Calculated properties

compound & space group & system & theory & result \\
\hline
orthorhombic Na₃Cu₃NAs & Pmmm & at the lattice parameters of Ag₃Cu₃NAs & DFT (PBE) & mean distance to the nearest neighbour 2.151 Å; mean distance from the Na site to its 2 nearest neighbours 2.376 Å \\
cubic MgPt₂ & Fd-3m & at the lattice parameters of NaPt₂ & DFT (PBE) & mean distance to the nearest neighbour 2.833 Å; mean distance from the Mg site to its 16 nearest neighbours 3.176 Å \\
rhombohedral lanthanum gallate & - & +1.5% biaxial strain parallel to (0001), zero out-of-plane strain & DFT (PBEsol) & mean distance to the nearest neighbour 2.082 Å; shortest distance from Ga to its first shell of neighbours 2.000 Å; longest distance from Ga to its first shell of neighbours 2.000 Å \\
α-molybdenum monoboride & - & under uniaxial strain of +3% in the [100] direction, other dimensions fixed & DFT (PBEsol) & mean distance to the nearest neighbour 2.107 Å; shortest distance from B to its first shell of neighbours 1.866 Å; longest distance from B to its first shell of neighbours 1.904 Å \\
PtCu2 & Fm-3m & on the lattice of PtAl2 & DFT (PBEsol) & mean distance to the nearest neighbour 2.553 Å; mean distance from the Cu site to its 4 nearest neighbours 2.553 Å \\
Zr3S2Se4 & P-3m1 & on the lattice of Pt3S2Se4 & PBE+D3(BJ) & mean distance to the nearest neighbour 2.535 Å; mean distance from the Zr site to its 6 nearest neighbours 2.552 Å \\
hexagonal Hf₂N₂S & P6₃/mmc & -4.5% biaxial strain parallel to (0001), zero out-of-plane strain & DFT (PBEsol) & mean distance to the nearest neighbour 2.153 Å; shortest distance from S to its first shell of neighbours 2.678 Å; longest distance from S to its first shell of neighbours 3.031 Å \\
hexagonal TaWSe₄ & P-6m2 & under uniaxial strain of +2% in the [11-20] direction, other dimensions fixed & PBE+D3(BJ) & mean distance to the nearest neighbour 2.564 Å; shortest distance from Se to its first shell of neighbours 2.548 Å; longest distance from Se to its first shell of neighbours 2.592 Å \\